Computed values

aminated m-HfO2(001) with 3.8 bridging NH2/nm² and 3.8 bridging OH/nm², reaction O-H* + MoO2Cl2 → O-MoO2Cl* + HCl at a full inhibitor layer of aniline (bound by aniline + NH2* → C6H6N* + NH3; 3.8 per nm²), less one molecule per cell,, lateral cell area: 1.06 nm²
functional: HSE06-D3(BJ)//r²SCAN+rVV10
remark: not checked against measurements; the slab has a lower form
net reaction energy with reactants and products at infinite separation: -0.79 eV

Si(100) (2×1) reconstructed surface with every dimer atom capped by one H, reaction Si-H* + MoO2Cl2 → Si-Cl* + MoHO2Cl, surface cell area 1.18 nm², p = 10 Pa
functional: transition-state theory on optB88-vdW//r²SCAN+rVV10
remark: r2SCAN+rVV10 missed its lab check on sticking probabilities; a lower, reacted state exists
Arrhenius activation energy E_a with the adsorbed state as initial state, T = 250 °C: 0.97 eV
lg(k/s⁻¹) for the reaction starting from the adsorbed state, 250 °C: 2.8
log10 k_r (reverse reaction, k_r in s⁻¹) at 250 °C: 7.4
log10 of the reactive sticking probability at 250 °C: -9.7

amorphous Si3N4 with 4.3 NH2 and 4.3 NH per nm², carrying the product of N-H* + Ru(dmpd)2 → N-Ru(dmpd)* + Hdmpd, reaction Ru(dmpd)* + H2 → RuH(dmpd)* + H* (with that H on an atom that held the fragment), surface cell area 1.16 nm², p = 10 Pa
functional: transition-state theory on rev-vdW-DF2//r²SCAN+rVV10
remark: not checked against measurements; its edge-sharing tetrahedra may be unusually reactive; one patch of a glass that a learned potential made; the precursor's own reaction is doubtful; the slab has a lower form
Arrhenius activation energy E_a with the adsorbed state as initial state, T = 250 °C: 0.49 eV
lg(k/s⁻¹) for the reaction starting from the adsorbed state, 250 °C: 8.3
log10 k_r (reverse reaction, k_r in s⁻¹) at 250 °C: 7.9
log10 of the forward rate per site in s⁻¹ at 250 °C, ignoring the reverse reaction: -2.2

W(110) with a (2×1) overlayer of 0.5 ML O in threefold hollow sites, HfCl4 adsorbed on a full inhibitor layer of butanethiol (bound by BuSH → C4H9S* + ½ H2; 5.3 per nm²), lateral cell area: 1.70 nm²
functional: r²SCAN+rVV10
nearest-neighbour distance from the molecule's Hf to inhibitor H: 3.02 Å
precursor Hf height above the top non-hydrogen atom of the undisturbed layer: 2.4 Å
q_Bader of the adsorbed molecule: 0.01 e

amorphous SiO2 surface bearing 4.1 OH groups per nm², reaction C2F3O2* + H2 → CF3COOH + H* at a full inhibitor layer of CF3COOH (bound by CF3COOH + OH* → C2O2F3* + H2O; 3.4 per nm²), surface cell area 1.45 nm², p = 10 Pa
functional: transition-state theory on r²SCAN+rVV10
remark: this method missed its lab check on layers' densities and losses; one patch of a glass that a learned potential made; the slab has a lower form
Arrhenius activation energy E_a with the adsorbed state as initial state, T = 250 °C: 1.86 eV
log10 of the pre-exponential factor for the reaction from the adsorbed state in s⁻¹ at 250 °C: 9.5
lg(k/s⁻¹) for the reaction starting from the adsorbed state, 250 °C: -8.4
log10 k_r (reverse reaction, k_r in s⁻¹) at 250 °C: 1.0
E_a,des of the gaseous product at 250 °C (Arrhenius): 0.44 eV
log10 of the frequency factor for desorption of the gaseous product in s⁻¹ at 250 °C: 17.1

TiN(111) + 1 ML O (next-layer N sites) + 1/3 ML H (on O), reaction O-H* + Hf(OiPr)4 → O-Hf(OiPr)3* + iPrOH (Hf(OiPr)4 = tetraisopropoxohafnium), surface cell area 1.62 nm², p = 10 Pa
functional: transition-state theory on rev-vdW-DF2//r²SCAN+rVV10
remark: this method missed its lab check on sticking probabilities; a lower path may exist
log10 of the net turnover frequency in s⁻¹ at 150 °C, neglecting competing reactions: 3.1
log10 of the net turnover frequency in s⁻¹ at 250 °C, neglecting competing reactions: 4.0
log10 of the net turnover frequency in s⁻¹ at 350 °C, neglecting competing reactions: 4.0
log10 of the net turnover frequency in s⁻¹ at 450 °C, neglecting competing reactions: 4.0

clean Mo(110), reaction Mo(CO)6 → Mo(CO)5* + CO* at a full inhibitor layer of butanethiol (bound by BuSH → C4H9S* + ½ H2; 5.9 per nm²), less one molecule per cell,, surface cell area 1.54 nm², p = 10 Pa
functional: transition-state theory on rev-vdW-DF2//r²SCAN+rVV10
remark: not checked against measurements; from a constrained structure, not a true saddle; the inhibitors move aside, over an unknown barrier; the top may be a constrained point on the way into the layer; the top of the way in, as none of the reaction's own was located; with estimated vibrations
Arrhenius activation energy E_a with the adsorbed state as initial state, T = 250 °C: 1.71 eV
lg(k/s⁻¹) for the reaction starting from the adsorbed state, 250 °C: -4.4
log10 k_r (reverse reaction, k_r in s⁻¹) at 250 °C: -11.7
log10 of the reactive sticking probability at 250 °C: -19.4

bare Cu(100), reaction Hf(NMe2)4 → Hf(NMe2)3* + NMe2* (Hf(NMe2)4 = tetrakis(dimethylamido)hafnium) at a full inhibitor layer of aniline (bound by aniline → C6H6N* + ½ H2; 3.9 per nm²), less one molecule per cell,, 1.01 nm² cell, gas at 10 Pa
functional: transition-state theory on rev-vdW-DF2//r²SCAN+rVV10
remark: not checked against measurements; the product can fall back, so it assumes a further step that takes 1 s; with estimated vibrations
log10 of the net turnover frequency in s⁻¹ at 150 °C, neglecting competing reactions: -21.7
log10 of the net turnover frequency in s⁻¹ at 250 °C, neglecting competing reactions: -21.1
log10 of the net turnover frequency in s⁻¹ at 350 °C, neglecting competing reactions: -20.6

clean TiC(100) surface, reaction Hf(NEtMe)4 → C12H31HfN4* + H* (by C-H scission; Hf(NEtMe)4 = tetrakis(ethylmethylamido)hafnium), surface cell area 1.21 nm², p = 10 Pa
functional: transition-state theory on rev-vdW-DF2//r²SCAN+rVV10
remark: this method missed its lab check on sticking probabilities; crowded by its periodic images
lg(k/s⁻¹) for the reaction starting from the adsorbed state, 250 °C: 5.4

bare cubic TaN(100), distorted, reaction MoOCl4 → MoOCl3* + Cl*, 1.54 nm² cell
functional: RPBE//r²SCAN+rVV10
remark: r2SCAN+rVV10 missed its lab check on barriers; a bond of the adsorbed molecule is much longer than in the gas; a structure isn't fully relaxed; its electronic state is in doubt; other bonds change too; the ideal slab's distortion is peculiar to this cell
energy barrier with respect to the adsorbed state: 0.46 eV

Ru(0001) slab carrying a complete H adlayer in the fcc hollows, reaction Hf(NEtMe)4 → C12H31HfN4* + H* (by C-H scission; Hf(NEtMe)4 = tetrakis(ethylmethylamido)hafnium), lateral cell area: 1.01 nm²
functional: rev-vdW-DF2//r²SCAN+rVV10
remark: r2SCAN+rVV10 missed its lab check on barriers; crowded by its periodic images
energy barrier with respect to the adsorbed state: 1.10 eV
ΔE_TS (vs. separated reactants): 0.04 eV

clean Co(0001), reaction HfCpCl3 → HfCl3* + C5H5* (HfCpCl3 = trichloro(cyclopentadienyl)hafnium), surface cell area 0.84 nm², p = 10 Pa
functional: transition-state theory on r²SCAN+rVV10
remark: this method missed its lab check on sticking probabilities; from a constrained structure, not a true saddle; with estimated vibrations
log10 of the pre-exponential factor for the reaction from the adsorbed state in s⁻¹ at 250 °C: 12.4
lg(k/s⁻¹) for the reaction starting from the adsorbed state, 250 °C: 2.6

amorphous TiO2 with 4.1 OH per nm², reaction O-H* + TiCl4 → O-TiCl3* + HCl at a full inhibitor layer of (dimethylamino)trimethylsilane (bound by SiMe3(NMe2) + H* → SiC3H9* + C2H7N; 3.4 per nm²), less one molecule per cell,, 1.46 nm² cell, gas at 10 Pa
functional: transition-state theory on r²SCAN+rVV10
remark: not checked against measurements; one patch of a glass that a learned potential made; with estimated vibrations
Arrhenius activation energy E_a with the adsorbed state as initial state, T = 250 °C: 0.78 eV
log10 of the pre-exponential factor for the reaction from the adsorbed state in s⁻¹ at 250 °C: 13.1
lg(k/s⁻¹) for the reaction starting from the adsorbed state, 250 °C: 5.5
log10 k_r (reverse reaction, k_r in s⁻¹) at 250 °C: 7.3
log10 of the reactive sticking probability at 250 °C: -1.9

hydroxylated ZrO2(-111) in the monoclinic phase, with 4.5 bridging OH/nm², reaction O-H* + Mo(cht)(CO)3 → O-Mo(CO)3(cht·H)* (Mo(cht)(CO)3 = tricarbonyl(cycloheptatriene)molybdenum), lateral cell area: 1.33 nm²
functional: optB88-vdW//r²SCAN+rVV10
remark: r2SCAN+rVV10 missed its lab check on barriers
ΔE_TS (vs. separated reactants): -0.49 eV
largest E_a from a path minimum: 0.70 eV

bare Ir(111), reaction HfCp(NMe2)3 → C11H22HfN3* + H* (by C-H scission; HfCp(NMe2)3 = (cyclopentadienyl)tris(dimethylamido)hafnium), 1.02 nm² cell
functional: rev-vdW-DF2//r²SCAN+rVV10
remark: r2SCAN+rVV10 missed its lab check on barriers; crowded by its periodic images; the adsorbed molecule has a nearly broken bond
energy barrier with respect to the adsorbed state: 1.01 eV

Cu2O(100) model of the Cu native oxide, with 5.6 bridging OH sites per nm², reaction HfCl4 → HfCl4* (between the inhibitors) at a full inhibitor layer of 3-hexyne (bound by hexyne + H* → C6H11*; 2.8 per nm²), surface cell area 1.43 nm², p = 10 Pa
functional: transition-state theory on rev-vdW-DF2//r²SCAN+rVV10
remark: not checked against measurements; a lower path may exist; from a constrained structure, not a true saddle; the top may be a constrained point on the way into the layer; with estimated vibrations
log10 of the net turnover frequency in s⁻¹ at 150 °C, neglecting competing reactions: -3.4
log10 of the net turnover frequency in s⁻¹ at 250 °C, neglecting competing reactions: -2.9
log10 of the net turnover frequency in s⁻¹ at 350 °C, neglecting competing reactions: -3.2

disordered RuO2 layer on Ru(0001), with 3.8 OH per nm² (a model of ruthenium's native oxide), reaction Ru(tmm)(CO)3 → Ru(tmm)(CO)2* + CO (Ru(tmm)(CO)3 = tricarbonyl(trimethylenemethane)ruthenium) at a full inhibitor layer of pyridine (bound by pyridine → pyridine*; 1.9 per nm²), 1.57 nm² cell, gas at 10 Pa
functional: transition-state theory on rev-vdW-DF2//r²SCAN+rVV10
remark: not checked against measurements; from a constrained structure, not a true saddle; its electronic state is in doubt; one patch of a glass that a learned potential made; the reference layer relaxed to a lower form; the true top may be higher; with estimated vibrations
Arrhenius activation energy E_a with the adsorbed state as initial state, T = 250 °C: 1.66 eV
lg(k/s⁻¹) for the reaction starting from the adsorbed state, 250 °C: -3.2
log10 of the reactive sticking probability at 250 °C: -13.1